Calculated properties

At the r²SCAN level, the 13 O atoms (those within 4 Å of the defect) at an O vacancy (charge 0; the missing O was bonded to 1 In and 3 Zn; nearest metals In at 1.5 Å, Zn at 1.7 Å, Zn at 2.4 Å, Zn at 2.4 Å and In at 3.4 Å) in amorphous In-Zn mixed oxide with a molar In-to-Zn ratio of 1:1 (remark: not checked against measurements; a learned potential made the glass) shows a mean initial-state O 1s binding-energy shift (relative to the same atoms without the defect) of 0.07 eV. According to r²SCAN+rVV10, the reaction GeH2(g) → GeH2* (addition to dangling bonds; the Ge atom bridges the two sites) at the two atoms of one dimer (bare Si and bare Si) on otherwise H-covered Si(001) with a (2×1) reconstruction (lateral cell area of 2.36 nm²) (remark: not checked against measurements; one of the step's bonds has already formed) has an adsorption energy before reaction (negative if bound) of -2.11 eV. At the RPBE-D3//r²SCAN+rVV10 level, SiMeCl3 adsorbed on α-cristobalite SiO2(101) with 4.9 single silanols per nm² (non-dissociative adsorption, θ = 0.61 nm⁻²) (remark: the same calculation in r2SCAN+rVV10 missed its lab check) shows an adsorption energy (negative if bound) of -0.44 eV. According to LAK on r²SCAN geometries, an O atom (bonded to 1 In, 2 Ga and 1 Zn; 3.89 Å from the defect) at interstitial H (charge +1; as a hydroxyl; nearest metals Zn at 2.5 Å, Ga at 2.6 Å, In at 2.6 Å, Zn at 2.9 Å and In at 3.1 Å) in amorphous InGaZnO4 quenched at 270 K/ps (remark: such values missed their lab check; a learned potential made the glass; the sign means little, as η is near 1) has a quadrupole coupling C_Q of ¹⁷O of 2.04 MHz. At the PBE0-D3(BJ)//ωB97X-D3(BJ) level, gaseous ReS3 (name: rhenium trisulfide) (remark: not checked against measurements) shows a vertical ionization energy of 9.31 eV, an adiabatic ionization energy of 9.17 eV, a vertical electron affinity of 3.14 eV, an adiabatic electron affinity of 3.31 eV and an anion vertical detachment energy of 3.36 eV. According to scalar-relativistic MP2, an isolated pair of neutral Cl and Zn atoms (lowest electronic state found, classical scattering by the repulsive part of the potential, by centre-of-mass energy) (remark: not checked against measurements) has a momentum-transfer cross section (at 100 eV) of 3.18 Å², a momentum-transfer cross section (at 300 eV) of 1.87 Å², a momentum-transfer cross section (at 1000 eV) of 0.986 Å² and a momentum-transfer cross section (at 3000 eV) of 0.471 Å². According to transition-state theory on rev-vdW-DF2//r²SCAN+rVV10, 1,3-diisopropylimidazol-2-ylidene adsorbed on amorphous Al2O3 with 7.2 OH per nm² (2.22 nm² cell) (remark: not checked against measurements; one patch of a glass that a learned potential made; the slab has a lower form) has a Arrhenius activation energy of molecular desorption (250 °C) of 1.83 eV, a log10 of the rate constant of molecular desorption in s⁻¹ (150 °C) of -2.9, a log10 of the rate constant of molecular desorption in s⁻¹ (250 °C) of 1.3, a log10 of the rate constant of molecular desorption in s⁻¹ (350 °C) of 4.2 and a log10 of the rate constant of molecular desorption in s⁻¹ (450 °C) of 6.2. At the HSE level, tetragonal Hf2Al (I4/mcm) (relaxed using the r2SCAN functional) shows a mean Fermi velocity of 4.68 ×10⁵ m/s. At the r²SCAN level, a ruthenium atom occupying a gallium lattice site (RuGa) in ZB GaAs (total magnetization (μB): 0 for q = +1, 1 for q = 0) shows a mass-weighted displacement ΔQ between the charge states (+1/0) of 2.37 amu^½ Å and a largest displacement of an atom between the charge states (+1/0) of 0.12 Å. At the HSE level, V_O with added H near the a-Al2O3/a-InGa3Zn2O8 interface (5.2 Å into the a-Al2O3 from interface 1) (remark: one site in one model; a lower structure may be missing; the passivant doesn't stay bonded at the defect; not checked against measurements) shows a binding energy (positive if bound) relative to a free H atom (charge +2 before and after) of 1.40 eV, a binding energy (positive if bound) relative to a free H atom (Fermi level at the VBM of amorphous InGa3Zn2O8) of 5.41 eV and a binding energy (positive if bound) relative to a free H atom (Fermi level at mid-gap of amorphous InGa3Zn2O8) of 3.98 eV. According to HSE, orthorhombic TaNiTe2 (Pmna) (r2SCAN-relaxed structure, c < b < a) (remark: without dispersion, so weakly bound layers or chains may lie too far apart) has a ballistic conductance per area (across the (001) plane) of 0.302 ×10¹⁵ S/m², a ballistic conductance per area (across the (100) plane) of 0.0942 ×10¹⁵ S/m², a ballistic conductance per area (across the (010) plane) of 0.0675 ×10¹⁵ S/m², a ballistic conductance per area (across the (110) plane) of 0.0895 ×10¹⁵ S/m², a ballistic conductance per area (across the (101) plane) of 0.253 ×10¹⁵ S/m² and a ballistic conductance per area (across the (011) plane) of 0.249 ×10¹⁵ S/m². At the r²SCAN+rVV10//rev-vdW-DF2 level, the reaction Ru(EtCp)* → Ru(cyclo[C(CH2CH2)CHCHCHCH])* + H* on Ru(10-11) (remark: the same calculation in rev-vdW-DF2 missed its lab check) shows an activation barrier from the adsorbed reactant of 0.61 eV. According to r²SCAN+rVV10, a slab model of the orthorhombic Pca21 Hf0.5Zr0.5O2 (111) surface (free-standing, 8 cation layers) (polar axis c, Hf and Zr in alternate planes, in-plane lattice relaxed, with areas as cut, bare) (remark: not checked against measurements) has an effective coordination number in cation layer 7 (counted from the polarization's positive face) of 6.7 and an effective coordination number in cation layer 8 (counted from the polarization's positive face) of 5.7. At the HSE level, a selenium atom occupying a nitrogen lattice site (SeN) in β-Si3N4 (P63/m) (N site with 3 Si ligands, mean bond length 1.73 Å, net spin moment 1 μB when the charge is 0 and 0 μB when it is -1) (remark: one charge is never the lowest (negative U); such energies were too low in their lab check) shows a vertical emission energy if radiative (electron capture at charge 0) of 0.82 eV, a vertical photoionization energy (electron release from charge -1) of 3.47 eV, a vertical emission energy if radiative (hole capture at charge -1) of 2.30 eV and a vertical photoionization energy (hole release from charge 0) of 4.94 eV. At the TASK on r²SCAN geometries level, the extrinsic stacking fault on (0001) in GaP (P63mc) (repeated every 54 Å) (remark: not checked against measurements; a shift away from the gap comes only from the repetition) shows a theoretical band gap narrowing of 0.017 eV, a valence band edge relative to the perfect crystal's of -0.009 eV and a conduction band edge relative to the perfect crystal's of -0.026 eV. According to HISS, an O vacancy near the monoclinic-HfO2(001)/amorphous-SiO2 interface (depth 3.5 Å into m-HfO2 measured from interface 2, 3 Hf neighbours) (remark: one site in one model; shallow levels aren't counted; the defect moves or rebonds away from this site; a nearby site is lower; a lower state of another sort isn't counted) has a stable charge with the Fermi level at the VBM of monoclinic HfO2 of 2 e and a stable charge with the Fermi level at the CBM of monoclinic HfO2 of -2 e. According to ωB97M-V//r²SCAN+rVV10, the reaction Hf(NH2)4* → Hf vacancy + Hf(NH2)4(g) at a top Hf atom (originally bonded to already come out onto the surface, 6.3 Å from its site, and has 6 F) on F-covered monoclinic HfO2(-111), 18.3 F atoms/nm² (rebuilt surface geometry, in-plane cell area 1.31 nm²) (remark: not checked against measurements; the surface has many rebuilt forms, and lower ones may exist; the surface is metastable, as it has a lower form) has a desorption energy of the etch product of 4.58 eV. At the r²SCAN+rVV10 level, a surface Mo atom (bonded to 10 Mo, and to C of the adsorbate; level with the adsorbate-free surface's top heavy atom; one of 2 alike) beside the adsorbed product of the step Co(C5H5)(CO)* → Co(C5H5)* + CO* (earlier: CoCp(CO)2 dissociates at its bond to CO) on Mo(110) (clean surface) (surface concentration Γ = 0.89 nm⁻²) (remark: the product may have lower forms) shows a shortest bond length Mo-Mo of 2.67 Å, a longest bond length Mo-Mo of 3.12 Å and a bond length Mo-C (to the adsorbate) of 1.95 Å. At the r²SCAN + SOC level, tetragonal Hf2Hg (I4/mmm) (relaxed using the r2SCAN functional) (remark: the lattice has imaginary phonons at 295 K in one or more functionals) shows a product ρλ of resistivity and mean free path (constant mean free path, along a) of 12.5 ×10⁻¹⁶ Ω m², a product ρλ of resistivity and mean free path (constant mean free path, along c) of 28.0 ×10⁻¹⁶ Ω m² and a product ρλ of resistivity and mean free path (constant mean free path, from the conductivity's mean over directions) of 15.3 ×10⁻¹⁶ Ω m². According to RPBE, a cobalt atom occupying a silicon lattice site (CoSi) in cubic Mo3Si (Pm-3n) (remark: it's magnetic in only some functionals) has a local magnetic moment of the Co defect atom along the cell's of 0.73 μB. According to HSE, F on O's site in amorphous In-Ga-Zn oxide (In:Ga:Zn = 3:1:1) (at an O site originally bonded to Zn at 1.96 Å, Zn at 2.06 Å, In at 2.08 Å, Zn at 2.14 Å, Fermi level at the conduction band minimum, against ½F2 and ½O2) (remark: a learned potential made the glass; not checked against measurements; one site in one model) has a formation energy (charge +1) of -1.51 eV. At the binary-encounter-Bethe (BEB) theory on Hartree-Fock orbitals with an ωB97M-V threshold level, gaseous MoCl5(SMe2) (name: pentachloro(dimethyl sulfide)molybdenum) (remark: not checked against measurements; its ionization threshold is unsure; Hartree-Fock's electronic state may differ from DFT's) shows a peak total electron-impact ionization cross section of 28.1 Å² and an electron energy at the peak of the ionization cross section of 72 eV. At the B2GP-PLYP-D3(BJ)//ωB97X-D3(BJ) level, the reaction C7F8(g) + e⁻ → C6F5(g) + CF3⁻(g) (parent molecule: octafluorotoluene) (remark: not checked against measurements) shows a thermochemical threshold energy at 0 K of 2.92 eV. According to DD-RSH-CAM, Hf on Y's site in rhombohedral YOF (R-3m) (remark: this method missed its lab check) has a highest stable charge of 1 e. At the r²SCAN level, a Hf atom (bonded to 1 C at 2.00 Å and 5 O at 2.11 to 2.36 Å; bonded to the added C; 3.6 Å into the amorphous HfO2 from the electrode's outer plane) at C on O's site (2.1 Å into the amorphous HfO2 from the electrode's outer plane) in a stack of amorphous HfO2 and amorphous SiO2 between TiN(001) electrodes with 1.7 more O per nm² (remark: one small model of the interface; includes a wider rearrangement of the stack) shows a Bader charge of Hf (ground state) of 2.47 e and a gain of electrons on the atom with a core hole (in the bands within about 1 eV of the Fermi level) of 0.22. According to r²SCAN, an O atom (bonded to 3 In; 3.98 Å from the defect) at interstitial H (charge +1; as a hydroxyl; nearest metals Ga at 2.5 Å, Ga at 2.6 Å, Ga at 2.6 Å, In at 2.8 Å and In at 2.9 Å) in amorphous In-Ga mixed oxide with a molar In-to-Ga ratio of 2:1 (remark: not checked against measurements; a learned potential made the glass; without the cell's charged background, about 0.2 eV higher per unit of positive charge; with the core hole its sign may differ) has an initial-state O 1s binding-energy shift (relative to its element's mean in the defect-free film) of -0.33 eV and an initial-state O 1s binding-energy shift (relative to the same atom without the defect) of -0.18 eV. At the TASK on r²SCAN geometries level, Ge (Fd-3m) doped with 1.56 at.% substitutional Te (6.8×10²⁰ cm⁻³) (periodic charge-neutral doping, pristine r2SCAN lattice constants, SOC not included, using the L-valley conduction band edge) (remark: the same calculation in HSE06 missed its lab check; the sampled k-points may miss some valleys) shows a rise of the absorption edge (undoped host with as many electrons in jellium) of 0.665 eV, an optical effective mass (undoped host with as many electrons in jellium) of 0.193 m_e and a unscreened plasma energy (undoped host with as many electrons in jellium) of 3.13 eV. According to r²SCAN, wurtzite GaN with Y on 8.33% of the cation sites ((0001) film at 0% biaxial strain, one quasi-random Ga44Y4N48 cell, single domain) (remark: not checked against measurements) has an elastic constant C11 of 319 GPa, an elastic constant C12 of 132 GPa, an elastic constant C13 of 106 GPa, an elastic constant C33 of 329 GPa and an elastic constant C44 of 87 GPa. According to DD-r²SCAN, an interstitial nitrogen atom (N_i) in 4H-SiC (P63mc) (spin state with total moment 1 μB for defect charge 0 and 0 μB for defect charge -1, metastable form of the defect at charge 0) (remark: the carrier changes its orbital on the way; the carrier moves to other atoms on the way, and a lower barrier may exist; such barriers missed their lab check, and real ones can be far lower) has a classical capture barrier from the configuration-coordinate curves (hole capture at charge -1) of 0.83 eV and a Marcus capture barrier (hole capture at charge -1) of 0.10 eV. At the GGA-PBEsol level, NiAs-type NiBi (P63/mmc) (remark: not checked against measurements) shows a Fermi surface area summed over both spins of 35.0 Å⁻², a mean Fermi velocity of 7.48 ×10⁵ m/s and a density of states at the Fermi level of 0.666 states/(eV atom). According to r²SCAN+rVV10, antipolar orthorhombic (Pbca) Hf0.5Zr0.5O2 with Ga on 3.12% of the cation sites and F on 1.56% of the anion sites (stress-free, one quasi-random Zr16Hf15GaO63F cell) has an effective coordination number of Ga of 5.7, a mean bond length of Ga of 2.044 Å, an effective coordination number of Hf of 6.9, a mean bond length of Hf of 2.135 Å, an effective coordination number of Zr of 6.8 and a mean bond length of Zr of 2.146 Å. At the r²SCAN level, Nb on Ga's site in wurtzite GaN (P63mc) (remark: the spin is unsure) shows a unpaired electrons (charge +2) of 0.0, a unpaired electrons (charge +1) of 1, a unpaired electrons (charge 0) of 2, a local moment on the Nb atom (charge +1, in its PAW sphere) of 0.72 μB and a local moment on the Nb atom (charge 0, in its PAW sphere) of 1.39 μB.